LDA (VWN) gives tetragonal Y₃ZnHgIn (I4/mmm) a density of states N(E) averaged over approximately EF ± 0.4 eV of 0.821 states/eV per atom. r²SCAN+rVV10 predicts that cubic Ga₃Ge (Fm3̄m) has a cell volume per atom of 18.2 A^3/atom. HSE06+D3(BJ) gives monoclinic ordered AlTe₀.₂₅S₀.₇₅ (Cm) a Hill shear modulus of 18.88 GPa, a VRH Young's modulus of 47.90 GPa, a highest zone-center phonon frequency of the computed cell of 496.5 cm⁻¹, an enthalpy of mixing ΔH_mix from the P3̄m1 end members AlTe and AlS of 45.78 meV atom⁻¹ and a VRH Poisson's ratio of 0.269. PBEsol gives SnGe3Si6 (R3m) an incompressibility of 77 GPa. HSE06 gives trigonal Pb₂SnSTe₂ (P3m1) ((0001)-plane biaxial strain: +0.8%) a calculated Eg (direct) of 0.788 eV, an elastic strain energy of 0.853 meV atom⁻¹ and a ⟨σ∥⟩ (tension positive) of 0.546 GPa. WC predicts that NaGaAs (C2/m) (-3% biaxial strain in the (001) plane) has an elastic strain energy of 9.958 meV atom⁻¹ and a ⟨σ∥⟩ (tension positive) of -2.375 GPa. r²SCAN predicts that monoclinic Sr₂MnO₃ (C2/m) has a magnetization M of 0.57 Bohr magnetons per atom. PBEsol gives rhombohedral Hg₇S₆Se (R3m) (remark: metallic, and in good metals electrons carry most of the heat; the lattice part leaves out scattering by electrons, so may be too high) a lowest q = 0 optical phonon frequency ν_opt (minus sign if imaginary) of 14.89 cm⁻¹, an orientation-averaged phonon thermal conductivity at 300 K of 1.013 W/(m K), a lattice thermal conductivity perpendicular to the c axis at 300 K of 0.971 W/(m K) and an orientation-averaged phonon thermal conductivity at 300 K for isotopically pure material of 1.015 W/(m K). BEEF-vdW gives PbSn4Te5 (R-3m) a cell volume per atom of 34.6 A^3/atom. PBEsol gives monoclinic CaMgYWO₆ (Cm) (remark: without LO-TO splitting) a top zone-centre optical mode of 760 cm⁻¹. PET-OMAD-S (machine-learned potential) gives Ti6Ga2O (Fm-3m) a cell volume per atom of 14.4 A^3/atom. HSE06 predicts that monoclinic Cd₃PBrI₂ (Pm) (under uniaxial strain of +1.5% in the [010] direction, other dimensions fixed) has a calculated Eg (direct) of 2.145 eV.